DFT results

- La2Mn2O3Te2 [No. 71]: WC net magnetic moment μ 0.00 Bohr magnetons per atom
- BaIrSnO6 [No. 149]: PBEsol+SOC (remark: not the ground state) net magnetic moment μ 0.21 Bohr magnetons per atom
- BaSrMnWO6 [F-43m]: PBEsol+U+SOC net magnetic moment μ 0.50 Bohr magnetons per atom
- Sc3CoIn2 [No. 123], -1.2% equibiaxial strain in (110): BEEF-vdW net magnetic moment μ 0.07 Bohr magnetons per atom
- Eu2FeH6 [No. 225]: N12 net magnetic moment μ 1.56 Bohr magnetons per atom
- VGeO4 [No. 82]: DFT (LDA) net magnetic moment μ 0.17 Bohr magnetons per atom
- Na2Rh [No. 225]: DFT (r2SCAN) net magnetic moment μ 0.34 Bohr magnetons per atom
- L12 AuNi3: DFT-PBEsol net magnetic moment μ 0.36 Bohr magnetons per atom [lab value: Ni0.75Au0.25 (alloy, Fm-3m): saturation moment per atom = 0.32 μB (quenched solid solution, from saturation magnetisation extrapolated to 0 K)]
- MgScCoNi3 [No. 160]: DFT (r2SCAN) net magnetic moment μ 0.38 Bohr magnetons per atom
- Co2MnIn [Fm-3m]: hybrid DFT (HSE06) net magnetic moment μ 1.94 Bohr magnetons per atom
- RuCoPbO6 [No. 149], under an applied pressure of 6 GPa: DFT (r2SCAN) net magnetic moment μ 0.33 Bohr magnetons per atom
- Cr6PdPtN2 [No. 225], +6.75% [001]/[110] shear strain: DFT-PBEsol (remark: doubtful: two programs disagree under PBEsol) net magnetic moment μ 0.15 Bohr magnetons per atom
- Co3Ag2Ni [No. 12]: rev-vdW-DF2 net magnetic moment μ 0.87 Bohr magnetons per atom
- Ba3FeBi2O9 [No. 164], +6.75% [11-20]/[1-100] shear strain: AM05 net magnetic moment μ 0.28 Bohr magnetons per atom
- Ti2MnFePt4 [No. 65]: DFT-PBEsol net magnetic moment μ 0.69 Bohr magnetons per atom
- Sr2Li2CoO2S2 [No. 139], [001] axis strained uniaxially by -0.75%: DFT (LDA) net magnetic moment μ 0.20 Bohr magnetons per atom
- LaMnSi [No. 129]: PBEsol+SOC net magnetic moment μ 0.59 Bohr magnetons per atom [lab value: saturation moment per atom = 0.08 μB (PbFCl type)]
- Rh3NiGa2 [No. 10], keeping the Rh3PtGa2 lattice: DFT (LDA) net magnetic moment μ 0.00 Bohr magnetons per atom
- Au2MnGeSe4 [No. 121]: SCAN net magnetic moment μ 0.62 Bohr magnetons per atom
- KIrF6 [R-3m]: Hartree-Fock net magnetic moment μ 0.25 Bohr magnetons per atom
- Ni3Zn [No. 221], keeping the Ni3Al lattice: LDA (VWN) net magnetic moment μ 0.28 Bohr magnetons per atom
- D022 VPd3 [No. 139], +2% equibiaxial strain in (001): DFT (r2SCAN) net magnetic moment μ 0.37 Bohr magnetons per atom
- CrS2 [No. 205]: hybrid DFT (HSE06) net magnetic moment μ 0.67 Bohr magnetons per atom
- ScRh2Ni [No. 123], keeping the ScRh2Pt lattice: BEEF-vdW net magnetic moment μ 0.00 Bohr magnetons per atom
- Sr2ScRuO6 [No. 225]: mBEEF (remark: not the ground state) net magnetic moment μ 0.30 Bohr magnetons per atom
- L10 IrMn, [001] axis strained uniaxially by +0.75%: DFT (r2SCAN) net magnetic moment μ 0.00 Bohr magnetons per atom
- Mn2Ge [No. 194], -1% equibiaxial strain in (0001): DFT-PBEsol net magnetic moment μ 1.31 Bohr magnetons per atom
- Mn3Pt2 [No. 123], [100] axis strained uniaxially by -1%: AM05 (remark: not the ground state; doubtful) net magnetic moment μ 1.76 Bohr magnetons per atom
- CuZnHgBO4 [No. 82]: AM05+U net magnetic moment μ 0.01 Bohr magnetons per atom
- Sc3TiAu4 [P4/mmm]: AM05 net magnetic moment μ 0.14 Bohr magnetons per atom
- BaCo2F6 [No. 162], uniaxially strained by +2.4% along [11-20], zero transverse strain: DFT (r2SCAN) net magnetic moment μ 0.67 Bohr magnetons per atom
- Ti4CoPd [No. 123]: rev-vdW-DF2 net magnetic moment μ 0.06 Bohr magnetons per atom